{"compound": "InGaZnO4 (amorphous, low density, 5.24 g/cm³)", "system": "Ga atom (bonded to 4 O; 3.09 Å from the defect) at interstitial H (charge -1; as H on metal; nearest metals In at 1.9 Å, In at 2.1 Å, Ga at 3.1 Å, Ga at 3.1 Å and Zn at 3.4 Å)", "method": "r²SCAN", "remark": "such values missed their lab check; a learned potential made the glass; usually not the lowest form at this charge", "C_Q (e²qQ/h) of ⁷¹Ga [MHz]": 15.4, "η (EFG)": 0.43}
{"compound": "amorphous Ga2O3", "system": "Ga atom (bonded to 4 O; to 5 O without the defect; 3.61 Å from the defect) at an O vacancy holding one H (charge -1; as H on metal; the missing O was bonded to 3 Ga; nearest metals Ga at 1.1 Å, Ga at 1.6 Å, Ga at 2.5 Å, Ga at 3.1 Å and Ga at 3.4 Å)", "method": "HSE06 on r²SCAN geometries", "remark": "such values missed their lab check; a learned potential made the glass; metals trap two of the electrons, and in HSE06 such forms are almost never as stable as charge +1", "C_Q (e²qQ/h) of ⁷¹Ga [MHz]": 11.5}
{"compound": "amorphous indium-gallium oxide (1:1 In:Ga)", "system": "Ga atom (bonded to 5 O; 3.71 Å from the defect) at an O vacancy holding two H (charge 0; as two H on metals; the missing O was bonded to 1 In and 2 Ga; nearest metals Ga at 1.9 Å, Ga at 2.0 Å, In at 2.2 Å, In at 3.2 Å and Ga at 3.2 Å)", "method": "HSE06 on r²SCAN geometries", "remark": "such values missed their lab check; a learned potential made the glass", "C_Q (e²qQ/h) of ⁷¹Ga [MHz]": 17.0}
{"compound": "amorphous In-Ga-Zn oxide (In:Ga:Zn = 1:4:1)", "system": "Ga atom (neighbours O at 1.83, 1.86 and 1.92 Å; H at 1.55 Å; nearest metal Zn at 2.95 Å; 1.55 Å from the defect) at interstitial H (charge -1; as H on metal; nearest metals Ga at 1.6 Å, Ga at 2.9 Å, Ga at 3.1 Å, In at 3.2 Å and In at 3.2 Å)", "method": "LAK on r²SCAN geometries", "remark": "such values missed their lab check; a learned potential made the glass; usually not the lowest form at this charge; includes a lasting rearrangement of the glass", "C_Q (e²qQ/h) of ⁷¹Ga [MHz]": -22.4, "η (EFG)": 0.61}
{"compound": "amorphous In-Ga-Zn-O (In:Ga:Zn = 1:1:2)", "system": "Ga atom (bonded to 4 O; 3.67 Å from the defect) at interstitial H (charge -1; as a hydroxyl; nearest metals Zn at 2.5 Å, Zn at 2.5 Å, Zn at 2.6 Å, Ga at 2.7 Å and In at 2.8 Å)", "method": "HSE06 on r²SCAN geometries", "remark": "such values missed their lab check; a learned potential made the glass; metals trap two of the electrons, and in HSE06 such forms are almost never as stable as charge +1; includes a lasting rearrangement of the glass", "C_Q (e²qQ/h) of ⁷¹Ga [MHz]": -16.9}
{"compound": "amorphous In-Ga-Zn-O (In:Ga:Zn = 1:3:2)", "system": "Ga atom (bonded to 4 O at 1.83 to 1.91 Å), quenched structure 1, no defects", "method": "r²SCAN with semicore states", "remark": "such values missed their lab check; a learned potential made the glass", "C_Q (e²qQ/h) of ⁷¹Ga [MHz]": -16.9}
{"compound": "amorphous In-Ga-Zn-O (In:Ga:Zn = 4:2:3)", "system": "Ga atom (bonded to 4 O; 3.58 Å from the defect) at interstitial H (charge -1; as H on metal; nearest metals In at 1.9 Å, In at 2.1 Å, In at 3.0 Å, Zn at 3.3 Å and Ga at 3.6 Å)", "method": "r²SCAN", "remark": "such values missed their lab check; a learned potential made the glass; usually not the lowest form at this charge", "C_Q (e²qQ/h) of ⁷¹Ga [MHz]": 22.5, "η (EFG)": 0.44}
{"compound": "amorphous indium-gallium oxide (1:5 In:Ga)", "system": "Ga atom (bonded to 5 O at 1.85 to 2.27 Å), quenched structure 1, no defects", "method": "HSE06 on r²SCAN geometries", "remark": "such values missed their lab check; a learned potential made the glass", "C_Q (e²qQ/h) of ⁷¹Ga [MHz]": 14.2}
{"compound": "amorphous In-Ga-Zn-O (In:Ga:Zn = 1:3:6)", "system": "Ga atom (bonded to 4 O; 3.27 Å from the defect) at an O vacancy (charge +2; the missing O was bonded to 1 Ga and 3 Zn; nearest metals Zn at 2.1 Å, Zn at 2.4 Å, Ga at 2.5 Å, Ga at 2.9 Å and Zn at 3.2 Å)", "method": "LAK on r²SCAN geometries", "remark": "such values missed their lab check; a learned potential made the glass; the structure isn't a minimum in HSE06; includes a lasting rearrangement of the glass", "C_Q (e²qQ/h) of ⁷¹Ga [MHz]": -15.2}
{"compound": "amorphous gallium-zinc oxide (1:2 Ga:Zn)", "system": "Ga atom (with a share of the trapped electrons; neighbours O at 1.88, 1.89 and 1.90 Å; nearest metal Ga at 2.56 Å; 1.6 Å from the defect) at an O vacancy (charge 0; the missing O was bonded to 2 Ga and 1 Zn; nearest metals Ga at 1.6 Å, Ga at 1.6 Å, Zn at 2.9 Å, Zn at 3.4 Å and Zn at 3.4 Å)", "method": "HSE06 on r²SCAN geometries", "remark": "such values missed their lab check; a learned potential made the glass; includes a lasting rearrangement of the glass", "C_Q (e²qQ/h) of ⁷¹Ga [MHz]": -13.9, "η (EFG)": 0.74}
{"compound": "amorphous gallium-zinc oxide (1:5 Ga:Zn)", "system": "Ga atom (neighbours O at 1.82, 1.84, 1.88 and 1.89 Å; nearest metal Zn at 3.05 Å; 2.28 Å from the defect) at interstitial H (charge +1; as a hydroxyl; nearest metals Ga at 2.3 Å, Zn at 2.6 Å, Ga at 2.7 Å, Zn at 2.9 Å and Zn at 3.1 Å)", "method": "r²SCAN", "remark": "such values missed their lab check; a learned potential made the glass", "C_Q (e²qQ/h) of ⁷¹Ga [MHz]": 17.7, "η (EFG)": 0.41}
{"compound": "amorphous In-Ga-Zn-O (In:Ga:Zn = 1:2:1)", "system": "Ga atom (bonded to 4 O at 1.83 to 1.89 Å) (the higher in coupling of 2 such), quenched structure 4, no defects", "method": "LAK on r²SCAN geometries", "remark": "such values missed their lab check; a learned potential made the glass", "C_Q (e²qQ/h) of ⁷¹Ga [MHz]": 24.4}
{"compound": "amorphous gallium-zinc oxide (1:1 Ga:Zn)", "system": "Ga atom (bonded to 4 O; 2.36 Å from the defect) at an O vacancy (charge +2; the missing O was bonded to 2 Ga and 2 Zn; nearest metals Ga at 1.8 Å, Ga at 2.4 Å, Zn at 2.5 Å, Zn at 2.8 Å and Zn at 2.8 Å)", "method": "HSE06 on r²SCAN geometries", "remark": "such values missed their lab check; a learned potential made the glass; includes a lasting rearrangement of the glass", "C_Q (e²qQ/h) of ⁷¹Ga [MHz]": -14.6}
{"compound": "amorphous indium-gallium oxide (2:1 In:Ga)", "system": "Ga atom (bonded to 4 O; 3.14 Å from the defect) at an O vacancy (charge +2; the missing O was bonded to 1 In and 2 Ga; nearest metals Ga at 2.3 Å, Ga at 2.4 Å, In at 2.4 Å, Ga at 3.1 Å and Ga at 3.1 Å)", "method": "LAK on r²SCAN geometries", "remark": "such values missed their lab check; a learned potential made the glass; the structure isn't a minimum in HSE06; includes a lasting rearrangement of the glass", "C_Q (e²qQ/h) of ⁷¹Ga [MHz]": -7.3}
{"compound": "amorphous In-Ga-Zn oxide (In:Ga:Zn = 2:3:1)", "system": "Ga atom (bonded to 4 O at 1.83 to 1.93 Å), defect-free, quenched sample 2", "method": "r²SCAN", "remark": "such values missed their lab check; a learned potential made the glass", "C_Q (e²qQ/h) of ⁷¹Ga [MHz]": -24.6, "η (EFG)": 0.49}
{"compound": "amorphous In-Ga-Zn-O (In:Ga:Zn = 2:2:1)", "system": "Ga atom (bonded to 5 O at 1.87 to 2.14 Å), quenched structure 6, no defects", "method": "r²SCAN", "remark": "such values missed their lab check; a learned potential made the glass", "C_Q (e²qQ/h) of ⁷¹Ga [MHz]": -11.2, "η (EFG)": 0.33}